Simulation summary

orthorhombic lithium germanide (Li7Ge2) in Cmmm, r2SCAN structure, axes c < a < b
functional: PBEsol
mean Fermi velocity vF: 5.91 ×10⁵ m/s

m-HfO2(-111) with surface hydroxyls present as bridging OH (2.3 nm⁻²) and terminal OH (2.3 nm⁻²), reaction OH* + aniline → NHPh* + H2O, 1.31 nm² cell
functional: r²SCAN+rVV10
remark: an unconfirmed saddle
Bader net atomic charge of the reacting O at the saddle point: -1.25 e
Bader net atomic charge of the reacting N at the saddle point: -1.28 e
Bader net atomic charge of the reacting H at the saddle point: 0.63 e

the sublimation 1/4 Zn4(dmae)4(Me)4(s) → ZnC5H13NO(g), molecular crystal, space group P42/n, 2 formula units per primitive cell
functional: rev-vdW-DF2
remark: this method missed its lab check on differences between like compounds; probably too high, as the crystal has no thermal expansion or disorder
subl. entropy (298 K, 1 bar): 207 J/(mol K)

wurtzite AlN in P63mc, C on N's site next to a vacancy of Al, in its lowest form at each charge
functional: r²SCAN
remark: the pair may not be bound; its two charges lie on unlike sites or axes; not checked against measurements
E(2-/3-) - E_VBM: 2.66 eV
d(ET − EV)/dp, -2/-3 level: 19 meV/GPa
∂(E_CBM − ε(-2/-3))/∂P: 23 meV/GPa

amorphous InGaZnO_x (In/Ga/Zn molar ratio 2/2/1), O atom (bonded to 2 In, 1 Ga and 1 Zn at 1.92 to 2.28 Å), defect-free, quenched sample 1
functional: r²SCAN with semicore states
remark: such values missed their lab check; a learned potential made the glass
¹⁷O C_Q: 3.66 MHz

zinc-blende InP in F-43m, vacancy of In, charge -1, spin 1, about C2v symmetry, nucleus: P with 3 In at 2.52 to 2.53 Å, 3.99 Å from the atom with the most spin, mean of 2 alike
functional: r²SCAN on HSE06 geometries
remark: a lower, rearranged state exists; the ground state is unsure
site spin magnetisation (Voronoi-cell integration): 0.063 electrons

interstitial Au in amorphous W4N, relaxed from the largest voids, mean over sites
functional: r²SCAN
remark: a learned potential made the glass
Bader charge of Au at the saddle point of the lowest-barrier hop: -1.00 e
VB(Au) at the TS of the lowest-Ea hop: 19.4 Å³
magnetic moment on Au at the transition state for the lowest-energy-barrier hop: 0.0 Bohr magnetons
nearest-neighbor distance of Au at the saddle point of the lowest-barrier hop: 2.54 Å

gas-phase reaction AsI3 + H2O → AsI2(OH) + HI
functional: r²SCAN-D4//PBE0-D3(BJ)
remark: not checked against measurements
298 K reaction enthalpy: 47.0 kJ/mol

cubic silicon in Fd-3m, in shear on (111) along [-1-12], other stresses relaxed
functional: r²SCAN
remark: past the first instability in r2SCAN
relative volume change at 24.5% shear strain: -1.4 %
relative volume change at 26.2% shear strain: -1.7 %
relative volume change at 28% shear strain: -2.1 %

(110) RuAl with 1.0 F nm⁻² on its terrace, etch step *AlF2 + *F → AlF3(g) (the Al is an adatom, and takes F from the terrace), 1.00 nm² cell
functional: transition-state theory on r²SCAN+rVV10
remark: not checked against measurements; r2SCAN+rVV10's magnetism here may be an artefact; the products lie above the transition state
log10 of the barrier-crossing rate constant in s⁻¹ at 25 °C: 8.5
log10 of the barrier-crossing rate constant in s⁻¹ at 250 °C: 10.3
log10 of the barrier-crossing rate constant in s⁻¹ at 600 °C: 11.4

a-InGaZnO4 (cooling rate 3 K/ps), In atom (neighbours O at 2.01, 2.03 and 2.16 Å; H at 1.84 Å; nearest metal Zn at 3.27 Å; 1.84 Å from the defect) at an O vacancy holding two H (charge +2; as one H on metal and a hydroxyl; the missing O was bonded to 2 In and 1 Zn; nearest metals In at 2.1 Å, Zn at 2.1 Å, In at 2.2 Å, Ga at 2.9 Å and Zn at 3.4 Å)
functional: r²SCAN
remark: not checked against measurements; a learned potential made the glass; without the cell's charged background, about 0.2 eV higher per unit of positive charge; with the core hole its sign may differ
In 1s binding energy shift in the initial-state approximation, relative to the In mean in the pristine film: 0.59 eV
initial-state In 1s core-level shift (CLS) from the same atom's binding energy in the pristine structure: 0.65 eV

amorphous Al2O3 surface bearing 7.2 OH groups per nm², reaction O-H* + Ta(NMe2)5 → O-Ta(NMe2)4* + HNMe2 (Ta(NMe2)5 = pentakis(dimethylamido)tantalum), 1.11 nm² cell
functional: r²SCAN+rVV10
remark: one patch of a glass that a learned potential made; other bonds change too; the slab has a lower form
Bader net atomic charge of the reacting O at the saddle point: -1.47 e
Bader net atomic charge of the reacting H at the saddle point: 0.58 e
Bader net atomic charge of the reacting Ta at the saddle point: 2.75 e
Bader net atomic charge of the reacting N at the saddle point: -1.22 e

gaseous V(NH2)2, name: diamidovanadium
functional: binary-encounter-Bethe (BEB) theory on Hartree-Fock orbitals with an ωB97M-V threshold
remark: not checked against measurements; Hartree-Fock's electronic state may differ from DFT's
maximum total electron-impact ionization cross section: 9.33 Å²
incident electron energy at maximum ionization cross section: 78 eV

orthorhombic hafnium diarsenide in Pnma, r2SCAN structure, axes b < a < c
functional: r²SCAN
mean Fermi velocity vF: 4.89 ×10⁵ m/s

perovskite SrTiO3 with 1 Hf for Ti in 4 formula units, (110) film at -2% biaxial strain, space group P1, pseudocubic axes a ≤ b
functional: LDA
remark: not checked against measurements; for one orientation of the dopants
cell parameter a: 3.885 Å
b-axis lattice constant: 3.908 Å
cell length c: 3.825 Å
cell volume per formula unit: 58.03 Å³
average cation–anion–cation bond angle between linked octahedra: 163.8 degrees
largest deviation of α, β or γ from 90°: 2.1 degrees

product complex of the gas-phase ligand exchange Ru(C2H5)Cp(CO)2 + AlH(CH3)2 → RuHCp(CO)2 + Al(C2H5)(CH3)2, singlet
functional: r²SCAN-D4//ωB97X-D3(BJ)
remark: not checked against measurements
ΔH_298 with respect to the isolated reactants: -102.2 kJ/mol

gas-phase reaction HN(CH3)2 + Si(OH)3(Si(OH)3) → SiH(OH)3 + Si(OH)3(N(CH3)2), second reactant: a molecular model of an oxygen vacancy, which is an Si-Si bond; surface modeled: silica
functional: ωB97M-V//ωB97X-D3(BJ)
Eckart tunneling coefficient of the highest-lying transition state at 100 °C: 1
Eckart tunneling coefficient of the highest-lying transition state at 200 °C: 1
Eckart tunneling coefficient of the highest-lying transition state at 300 °C: 1
Eckart tunneling coefficient of the highest-lying transition state at 400 °C: 1

gaseous CH3CH(CH3)NHCCH, 10 Pa in 100 Pa of N2
functional: unimolecular rate theory on PBE0-D3(BJ)
remark: the same calculation in ωB97M-V missed its lab check on main-group rates; faster routes may be missing
lg(k_upper / s⁻¹) at 100 °C, one-step unimolecular decomposition, sum over channels: -17.2
lg(k_upper / s⁻¹) at 200 °C, one-step unimolecular decomposition, sum over channels: -9.3
lg(k_upper / s⁻¹) at 300 °C, one-step unimolecular decomposition, sum over channels: -4.2
lg(k_upper / s⁻¹) at 400 °C, one-step unimolecular decomposition, sum over channels: -0.7
minimum possible temperature for the overall single-step unimolecular decomposition rate to reach 0.01 s⁻¹: 360 °C

SiO2/Si(111) stack, interstitial H (charge +1; 1.2 Å into the amorphous SiO2 from the interface; nearest its centre are H at 0.0 Å, O at 1.0 Å and Si at 2.3 Å) in a stack
functional: PBEsol on HSE06 geometries
remark: atoms' shifts narrowly missed their lab check; one small model of the interface; a lower structure may be missing
initial-state Si 2p BE with the defect minus that without it, for one atom 3.3 Å from the defect center: 0.46 eV
initial-state O 1s core-level shift (CLS) in binding energy due to the defect for a single atom at 3.3 Å from its centre (lower in value of 2 inequivalent sites there): 0.44 eV
initial-state O 1s BE shift due to the defect for the atom with the higher of 2 distinct values 3.3 Å from its center: 0.99 eV
initial-state O 1s core-level shift (CLS) in binding energy due to the defect for a single atom at 3.4 Å from its centre (lower in value of 2 inequivalent sites there): 0.57 eV
initial-state O 1s BE shift due to the defect for the atom with the higher of 2 distinct values 3.4 Å from its center: 1.03 eV
initial-state O 1s BE with the defect minus that without it, for one atom 3.5 Å from the defect center: 0.49 eV

gas-phase ion-pair formation e⁻ + ZnCl2(py) → ZnCl2⁻ + pyridine⁺ + e⁻, py: pyridine
functional: B2GP-PLYP-D3(BJ)//ωB97X-D3(BJ)
remark: not checked against measurements
thermochemical threshold Eth(0 K): 9.20 eV

amorphous In-Zn mixed oxide with a molar In-to-Zn ratio of 1:1, O atom (of a hydroxyl; neighbours Zn at 1.96 Å (which has 4 O), Zn at 2.03 Å (5 O), Zn at 2.04 Å (4 O); H at 1.031 Å; 1.03 Å from the defect) at interstitial H (charge -1; as a hydroxyl; nearest metals Zn at 2.5 Å, Zn at 2.6 Å, Zn at 2.7 Å, In at 2.8 Å and Zn at 3.0 Å)
functional: r²SCAN ΔSCF
remark: a learned potential made the glass; it may ionize in a larger cell; metals trap two of the electrons, and in HSE06 such forms are almost never as stable as charge +1; includes a lasting rearrangement of the glass; without the cell's charged background, about 0.2 eV higher per unit of positive charge
EB(O 1s) − ⟨EB(O 1s, defect-free film)⟩: 0.92 eV

a single Cu adatom at a close-packed step of W(110)
functional: PBEsol
energy change on moving from the terrace to the foot of the step: -0.504 eV

diffusion of the Al self-interstitial along the coincidence interface of Al-terminated θ-CuAl2(001) with O-terminated α-quartz SiO2(0001), matched at 3:5 surface cells, rotated by 15°, SiO2 strained by 3.5% and -0.4%
functional: r²SCAN
remark: this method missed its lab check; an idealized interface; may depend on the cell's width; the defect's lowest form includes an antisite, and might come apart
excess migration barrier over bulk for the easiest direction: 0.09 eV
migration barrier in the easiest direction minus the bulk's, plus the segregation energy: -1.14 eV

alpha-beryllium oxide, P substituting for O
functional: r²SCAN with HSE06 band edges
remark: the host's gap may be too narrow; this method missed its lab check
E(0/-) - E_VBM: 4.52 eV
E_CBM - E(0/-): 5.04 eV

O-atom loss on electron ionization of gaseous PO(OH) (products: P(OH)⁺ + O + 2 e⁻)
functional: B2GP-PLYP-D3(BJ)//ωB97X-D3(BJ)
remark: not checked against measurements
thermochemical threshold Eth(0 K): 15.40 eV

dissociation of adsorbed SiH3 into adsorbed SiH2 and H on Ni/Si-terminated NiSi(010) (b < a < c setting)
functional: r²SCAN+rVV10//rev-vdW-DF2
remark: the same calculation in rev-vdW-DF2 missed its lab check; a pose with a barely broken bond is lower
activation barrier relative to the adsorbed reactant: 0.38 eV

glassy In2O3, In atom (bonded to 5 O; 3.59 Å from the defect) at an O vacancy (charge +2; the missing O was bonded to 4 In; nearest metals In at 2.2 Å, In at 2.3 Å, In at 2.3 Å, In at 2.7 Å and In at 3.6 Å)
functional: LAK on r²SCAN geometries
remark: such values missed their lab check, which had only other elements; a learned potential made the glass; includes a lasting rearrangement of the glass
¹¹⁵In nuclear quadrupole coupling constant (C_Q): -195 MHz

amorphous Si3N4, surface groups: 4.3 NH2/nm² + 4.3 NH/nm², reaction CHO2* + H2 → HCOOH + H* at a full inhibitor layer of HCOOH (bound by HCOOH + NH2* → CHO2* + NH3; 4.3 per nm²), 1.16 nm² cell, gas at 10 Pa
functional: transition-state theory on optB88-vdW//r²SCAN+rVV10
remark: r2SCAN+rVV10 missed its lab check on layers' densities and losses; its edge-sharing tetrahedra may be unusually reactive; one patch of a glass that a learned potential made; the slab has a lower form
Arrhenius activation energy of the surface reaction starting from the adsorbed state at 250 °C: 2.03 eV
log10 of the forward rate constant from the adsorbed state (s⁻¹) at 250 °C: -9.1
log10 of the reverse rate constant in s⁻¹ at 250 °C: 2.8
log10 γ (γ = reaction probability per collision) at 250 °C: -21.8

H-atom loss on electron ionization of gaseous SiH3(OH) (products: SiH2(OH)⁺ + H + 2 e⁻)
functional: ωB97M-V//ωB97X-D3(BJ)
remark: not checked against measurements
thermochemical threshold Eth(0 K): 11.12 eV

bare Ru(0001) surface, reaction Ru(chd)(CO)3 → Ru(chd)(CO)2* + CO* (Ru(chd)(CO)3 = tricarbonyl(1,3-cyclohexadiene)ruthenium) at a full inhibitor layer of butanethiol (bound by BuSH → C4H9S* + ½ H2; 5.7 per nm²), 1.57 nm² cell, gas at 10 Pa
functional: transition-state theory on optB88-vdW//r²SCAN+rVV10
remark: not checked against measurements; from a constrained structure, not a true saddle; the inhibitors move aside, over an unknown barrier; the top may be a constrained point on the way into the layer; with estimated vibrations
Arrhenius activation energy of the surface reaction starting from the adsorbed state at 250 °C: 3.70 eV
log10 of the forward rate constant from the adsorbed state (s⁻¹) at 250 °C: -23.6
log10 γ (γ = reaction probability per collision) at 250 °C: -36.8

CH3CH(CH3)OH on the N/Ti-terminated (100) surface of TiN
functional: rev-vdW-DF2
vibrational zero-point energy change accompanying adsorption: 0.04 eV
total net Bader charge summed over the adsorbate atoms: -0.04 e
work function change upon adsorption at one adsorbate per 1.07 nm²: -0.46 eV
largest harmonic frequency of the adsorbed species: 3487 cm⁻¹

the Σ19 (532)[-111] symmetric tilt grain boundary in bcc Fe
functional: r²SCAN
remark: not checked against measurements
bulk W_sep on the GB planes: 5.19 J m⁻²